Computed values

AgSb2Te3 (Immm) by r2SCAN+rVV10 -> EFG tensor eigenvalue V_zz for Ag -0.99 ×10²¹ V/m², η_Q(Ag) 0.67, EFG tensor eigenvalue V_zz for Sb -14.7 ×10²¹ V/m², η_Q(Sb) 0.02, magnitude of the Sb quadrupole coupling constant 193 MHz, max. NQR freq. (Sb) 58.0 MHz
Ta2ZrSi (#63) by DFT-r2SCAN -> EFG tensor eigenvalue V_zz for Zr -4.48 ×10²¹ V/m², η_Q(Zr) 0.33, magnitude of the Zr quadrupole coupling constant 19.1 MHz, max. NQR freq. (Zr) 5.61 MHz, EFG tensor eigenvalue V_zz for Ta 15.9 ×10²¹ V/m², η_Q(Ta) 0.64
PtCs2TeSe (#44) by r2SCAN+rVV10 -> EFG tensor eigenvalue V_zz for Se -22.4 ×10²¹ V/m², η_Q(Se) 0.41
KGdP4O12 (C2/c) by DFT-r2SCAN -> EFG tensor eigenvalue V_zz for K -1.28 ×10²¹ V/m², η_Q(K) 0.37, magnitude of the K quadrupole coupling constant 1.87 MHz, max. NQR freq. (K) 0.953 MHz, EFG tensor eigenvalue V_zz for Gd -4.23 ×10²¹ V/m², η_Q(Gd) 0.96
Y2C3 (#220) by DFT-r2SCAN -> EFG tensor eigenvalue V_zz for Y -6.11 ×10²¹ V/m², η_Q(Y) 0.00, EFG tensor eigenvalue V_zz for C -4.15 ×10²¹ V/m², η_Q(C) 0.44
MnAgS2 (#194) by DFT-r2SCAN -> EFG tensor eigenvalue V_zz for S 1.62 ×10²¹ V/m², η_Q(S) 0.00, magnitude of the S quadrupole coupling constant 2.72 MHz, max. NQR freq. (S) 1.36 MHz
SnGe2Se3 (#156) by r2SCAN+rVV10 -> EFG tensor eigenvalue V_zz for Sn -4.34 ×10²¹ V/m², η_Q(Sn) 0.00
Zr4CS (#12) by DFT-r2SCAN -> EFG tensor eigenvalue V_zz for C 0.27 ×10²¹ V/m², η_Q(C) 0.11, EFG tensor eigenvalue V_zz for S -0.91 ×10²¹ V/m², η_Q(S) 0.65, magnitude of the S quadrupole coupling constant 1.52 MHz, max. NQR freq. (S) 0.813 MHz
Pt2ZrAl (Pnma) by DFT-r2SCAN -> EFG tensor eigenvalue V_zz for Zr -6.44 ×10²¹ V/m², η_Q(Zr) 0.21, magnitude of the Zr quadrupole coupling constant 27.4 MHz, max. NQR freq. (Zr) 8.15 MHz, EFG tensor eigenvalue V_zz for Al 1.43 ×10²¹ V/m², η_Q(Al) 0.44
AgPtH2Cl8 (C2/m) by r2SCAN+rVV10 -> EFG tensor eigenvalue V_zz for Ag -12.3 ×10²¹ V/m², η_Q(Ag) 0.30, EFG tensor eigenvalue V_zz for H 1.86 ×10²¹ V/m², η_Q(H) 0.05, magnitude of the H quadrupole coupling constant 0.129 MHz, max. NQR freq. (H) 0.098 MHz
KTl2ReF8 (P2/m) by DFT-r2SCAN -> EFG tensor eigenvalue V_zz for Re -28.1 ×10²¹ V/m², η_Q(Re) 0.34, magnitude of the Re quadrupole coupling constant 1316 MHz, max. NQR freq. (Re) 387 MHz
Mn5Mo2WB2 (#127) by DFT-r2SCAN -> EFG tensor eigenvalue V_zz for W -18.5 ×10²¹ V/m², η_Q(W) 0.00, EFG tensor eigenvalue V_zz for Mo 3.12 ×10²¹ V/m², η_Q(Mo) 0.54, magnitude of the Mo quadrupole coupling constant 1.66 MHz, max. NQR freq. (Mo) 0.473 MHz